Computed values

## fcc W
GFN1-xTB (tight binding) results
remark: doubtful: the cell is unstable against strain in DFT
isotropic shear modulus μ (Hill approximation): 25.99 GPa
Hill Young's modulus EH: 75.69 GPa
elastic stiffness c11: 289.4 GPa
elastic stiffness c12: 285.6 GPa
elastic stiffness c44: 77.61 GPa
VRH Poisson's ratio: 0.456
experiment: W (Im-3m): shear modulus 157 GPa (polycrystal, 298 K), Young's modulus 410 GPa (wire); W (phase not stated): Poisson's ratio 0.28 (nominal handbook value)

## ordered Hf0.5Zr0.5GeO4 (space group Cm, #8)
MACE-MPA-0 (machine-learned potential) results
isotropic shear modulus μ (Hill approximation): 58.30 GPa
Hill Young's modulus EH: 156.7 GPa
VRH Poisson's ratio: 0.343
vL (polycrystal): 6.450 km/s
transverse wave speed cT in a polycrystalline solid: 3.150 km/s
elastic Debye temperature θD: 450.5 K